Calculated properties

According to PBEsol, a (10-10) thin film of CdTe (about 12 Å thick, with Se for the outermost Te) has an ionization potential of 5.64 eV.